DFT results

Crystal; Symmetry; Method; Result
Mn4Ni15Sb; P4/mmm; r2SCAN; "plasma frequency 4.20 eV; rms Fermi velocity 4.04 ×10⁵ m/s; resistivity times mean free path 13.6 ×10⁻¹⁶ Ω m²; lowest plasma frequency 3.67 eV; highest plasma frequency 4.45 eV; resistivity times mean free path along best axis 11.6 ×10⁻¹⁶ Ω m²"
triclinic C₁₁H₁₄N₂O₅; P1̄; r2SCAN+rVV10; volume 8.7 Å³ per atom
ScTaNi2Pt4; Pmm2; r2SCAN; theoretical band gap 0.00 eV
Sr5Ti5O13; P-1; r2SCAN+U; "electron mass (at 29° from [110]) 0.70 m_e; electron mass (at 16° from [011]) 1.2 m_e; electron mass (at 17° from [1−11]) 4.0 m_e"
tetragonal Cu₄Pt₅Co; P4/mmm; r2SCAN; "states at Fermi level with spin-orbit coupling 0.69 per eV per atom; cohesive energy with spin-orbit coupling 4.74 eV/atom"
rhombohedral In₂MgPbBr₆; R3; HSE06; "theoretical least direct gap 3.51 eV; theoretical band gap with spin-orbit coupling 3.06 eV; theoretical least direct gap with spin-orbit coupling 3.17 eV"
La6Sb3As2Te; C2/m; r2SCAN+rVV10; "states at the Fermi level per eV per atom of its element (La 5d) 0.33; states at the Fermi level per eV per atom of its element (La 4f) 0.041; states at the Fermi level per eV per atom of its element (Sb 5s) 0.001; states at the Fermi level per eV per atom of its element (Sb 5p) 0.062; states at the Fermi level per eV per atom of its element (As 4s) 0.001; states at the Fermi level per eV per atom of its element (As 4p) 0.048"
Pd5Si; C2/m; r2SCAN; states at the Fermi level 0.52 per eV per atom